| compound | space group | theory | remark | formation energy [eV/atom] |
|---|---|---|---|---|
| chalcopyrite zinc germanium dinitride | - | GGA-PBEsol | - | -0.30 |
| CrB₃ | R3̄m | HSE | - | 0.00 |
| FrK3Br4 | Cmmm | r²SCAN | - | -2.04 |
| HfZr₃Zn₂ | P4mm | GGA-PBEsol | - | -0.18 |
| Rb2LiRhBr6 | P-3m1 | AM05 | doubtful: it includes the strain energy of another functional's geometry | -1.23 |
| Cs₄CdHgBr₂ | Amm2 | BEEF-vdW | - | -1.06 |
| Rh₂SnPb₃ | Pn3̄m | HSE | - | -0.24 |
| Ba₂LaSbO₆ | Fm3̄m | r²SCAN | - | -2.85 |
| BaAu5 | P6/mmm | r²SCAN | - | -0.49 |
| ZnRh₂Pt | I4/mmm | AM05 | - | -0.19 |
| YAgTe2 | P-3m1 | RPA@r²SCAN | - | -1.07 |
| Sn₃CdSSe₃ | R3m | r²SCAN | - | -0.46 |
| Ti₆In₂O | P3̄m1 | N12 | - | -0.77 |
| LaScIn2N4 | C2/m | r²SCAN+D3(BJ)-ATM | - | -0.88 |
| NaZnP | P6̄m2 | MS1 | - | -0.40 |
| Sc3Co2Ga | P4/mmm | r²SCAN | - | -0.48 |
| Ta₂Ni₂Ga | Cmmm | LDA | doubtful: it includes the strain energy of another functional's geometry | -0.31 |
| Li2TaNbSe6 | R3 | r²SCAN | - | -0.92 |
| Ba₂CaC₃N₆ | C2/m | LDA | - | -0.97 |
| FrInSe₂ | R3̄m | GGA-PBEsol | - | -0.78 |
| Ti₄AuAg | Cmmm | LDA | - | -0.24 |
| As₃P | P1̄ | PET-OMAD-S+D3(BJ) (machine-learned potential) | - | 0.06 |
| Na3Mg2BiO6 | C2/m | r²SCAN | - | -2.02 |
| VZrCrRu | P4mm | rev-vdW-DF2 | doubtful: it includes the strain energy of another functional's geometry | -0.14 |